- Mg2PbS3 (space group P-3m1): MN15-L hole effective mass mh* harmonically averaged over directions 0.468 m_e
- CO2 (carbon dioxide) (space group R-3c), at 1 GPa: PBEsol+D4 (remark: doubtful) hole effective mass mh* harmonically averaged over directions 4.332 m_e
- ZnSiO3 (zinc metasilicate) (space group Pmma): r²SCAN+rVV10 (remark: doubtful) hole effective mass mh* harmonically averaged over directions 1.799 m_e
- C2H7N3O2 (space group P-1): rVV10 (remark: doubtful) hole effective mass mh* harmonically averaged over directions 3.919 m_e
- indium aluminum tungsten oxide (InAlWO6) (space group P-31c), +2.4% biaxial strain in the (11-20) plane: DFT (PBEsol) (remark: doubtful) hole effective mass mh* harmonically averaged over directions 2.007 m_e
- CsH (space group Pm-3m): DFT-LDA (remark: doubtful) hole effective mass mh* harmonically averaged over directions 0.347 m_e
- cesium lithium aluminum hydride (Cs2LiAlH6) (space group Fm-3m), on the lattice of Rb2LiAlH6: DFT (PBEsol) hole effective mass mh* harmonically averaged over directions 0.648 m_e, median energy of optical excitations 6.653 eV
- lanthanum yttrium hafnium oxide (LaY3Hf4O14) (space group R-3m), -1.5% biaxial strain in the (0001) plane, other dimensions held: vdW-DF2 (remark: doubtful) hole effective mass mh* harmonically averaged over directions 0.801 m_e